First-principles data

Y₄C₅(010) grown on Au(110), fit 4 | r2SCAN+rVV10 | work of separation W_sep 3.06 J m⁻² | shortest nearest-neighbour distance across the interface 2.10 Å | Φ(Y₄C₅) − Φ(Au) -1.90 eV